1. Al<sub>5</sub>Cu<sub>2</sub>Zr [I4/mmm], temperature: 1600: PET-MAD CTE anisotropy Δα (max − min over a, b and c) between 300 K and 1600 K, from MD using a universal MLIP 4.1 ×10⁻⁶ K⁻¹
2. AlGa<sub>2</sub>Pt<sub>2</sub> [P-3m1], temperature: 1600: PET-MAD CTE anisotropy Δα (max − min over a, b and c) between 300 K and 1600 K, from MD using a universal MLIP 1.2 ×10⁻⁶ K⁻¹
3. Ca4Ni3(CN)2C [C2/m], temperature: 1600: PET-MAD CTE anisotropy Δα (max − min over a, b and c) between 300 K and 1600 K, from MD using a universal MLIP 31.9 ×10⁻⁶ K⁻¹
4. AlIr<sub>2</sub>Nb [P4/mmm], temperature: 1600: PET-MAD CTE anisotropy Δα (max − min over a, b and c) between 300 K and 1600 K, from MD using a universal MLIP 3.4 ×10⁻⁶ K⁻¹
5. CuTaO3 [C2/m], temperature: 1600: PET-MAD CTE anisotropy Δα (max − min over a, b and c) between 300 K and 1600 K, from MD using a universal MLIP 8.5 ×10⁻⁶ K⁻¹
6. CN<sub>4</sub>Zr<sub>5</sub> [R-3m], temperature: 1600: PET-MAD CTE anisotropy Δα (max − min over a, b and c) between 300 K and 1600 K, from MD using a universal MLIP 0.1 ×10⁻⁶ K⁻¹
7. GeTa [P2<sub>1</sub>3], temperature: 1600: PET-MAD CTE anisotropy Δα (max − min over a, b and c) between 300 K and 1600 K, from MD using a universal MLIP 0.0 ×10⁻⁶ K⁻¹
8. Hf<sub>5</sub>MgN<sub>6</sub> [C2/m], temperature: 1600: PET-MAD CTE anisotropy Δα (max − min over a, b and c) between 300 K and 1600 K, from MD using a universal MLIP 0.3 ×10⁻⁶ K⁻¹
9. GeIrNb [Pnma], temperature: 1600: PET-MAD CTE anisotropy Δα (max − min over a, b and c) between 300 K and 1600 K, from MD using a universal MLIP 11.8 ×10⁻⁶ K⁻¹
10. TiGe [Pnma], temperature: 1600: PET-MAD CTE anisotropy Δα (max − min over a, b and c) between 300 K and 1600 K, from MD using a universal MLIP 16.3 ×10⁻⁶ K⁻¹
11. Ta5Al3C [P63/mcm], temperature: 1600: PET-MAD CTE anisotropy Δα (max − min over a, b and c) between 300 K and 1600 K, from MD using a universal MLIP 5.1 ×10⁻⁶ K⁻¹
12. MgN<sub>3</sub>Zr<sub>2</sub> [Pnma], temperature: 1600: PET-MAD CTE anisotropy Δα (max − min over a, b and c) between 300 K and 1600 K, from MD using a universal MLIP 1.2 ×10⁻⁶ K⁻¹
13. Ta3Ru5B2 [P4/mbm], temperature: 1600: PET-MAD CTE anisotropy Δα (max − min over a, b and c) between 300 K and 1600 K, from MD using a universal MLIP 10.1 ×10⁻⁶ K⁻¹
14. NiPt<sub>3</sub>Si<sub>4</sub> [P2<sub>1</sub>/m], temperature: 1600: PET-MAD CTE anisotropy Δα (max − min over a, b and c) between 300 K and 1600 K, from MD using a universal MLIP 12.8 ×10⁻⁶ K⁻¹
15. Ta3Ga2N [P4132], temperature: 1600: PET-MAD CTE anisotropy Δα (max − min over a, b and c) between 300 K and 1600 K, from MD using a universal MLIP 0.0 ×10⁻⁶ K⁻¹
16. Sc2ZrN3 [Immm], temperature: 1600: PET-MAD CTE anisotropy Δα (max − min over a, b and c) between 300 K and 1600 K, from MD using a universal MLIP 0.6 ×10⁻⁶ K⁻¹
17. C<sub>3</sub>Sc<sub>4</sub> [I-43d], temperature: 1600: PET-MAD CTE anisotropy Δα (max − min over a, b and c) between 300 K and 1600 K, from MD using a universal MLIP 0.0 ×10⁻⁶ K⁻¹
18. In<sub>2</sub>NTi<sub>2</sub> [R-3m], temperature: 1600: PET-MAD CTE anisotropy Δα (max − min over a, b and c) between 300 K and 1600 K, from MD using a universal MLIP 0.9 ×10⁻⁶ K⁻¹
19. GaNZr<sub>3</sub> [Cmcm], temperature: 1600: PET-MAD CTE anisotropy Δα (max − min over a, b and c) between 300 K and 1600 K, from MD using a universal MLIP 4.9 ×10⁻⁶ K⁻¹
20. δ-titanium mononitride, temperature: 1600: PET-MAD CTE anisotropy Δα (max − min over a, b and c) between 300 K and 1600 K, from MD using a universal MLIP 0.0 ×10⁻⁶ K⁻¹